Calculated properties

With rSCAN, we obtain for Rh3Ir [#139] a density of states within about 0.4 eV of the Fermi energy of 1.208 states/eV per atom.